Calculated properties

1. monoclinic HfO2, Al_Hf–Lu_Hf pair, charge -1, spin 1/2, about C1 symmetry, nucleus: Lu with 7 O at 2.13 to 2.57 Å, part of the defect, 2.57 Å from the atom with the most spin: HSE (remark: this charge is never the stable one) net spin on the atom (in its Voronoi cell) 0.009 electrons, net s spin on the atom (in its PAW sphere) 0.001 electrons, net p spin on the atom (in its PAW sphere) 0.003 electrons, net d spin on the atom (in its PAW sphere) 0.003 electrons, net f spin on the atom (in its PAW sphere) 0.002 electrons
2. 4H-SiC, Mg_Si–Sc_Si pair, 4H polytype, charge 0, spin 3/2, on the hexagonal site of Si and the quasi-cubic site of Si, about Cs symmetry, nucleus: Si with 4 C at 1.82 to 1.88 Å, 3.95 Å from the atom with the most spin, mean of 2 alike: r2SCAN on HSE06 geometries (remark: the ground state is unsure) net spin on the atom (in its Voronoi cell) 0.003 electrons